We ran rev-vdW-DF2 on the Sr-In-Bi compound SrIn$_{2}$Bi in Pmmn, orthorhombic and found that its density of states within about 0.2 eV of the Fermi energy is 0.346 states/eV per atom.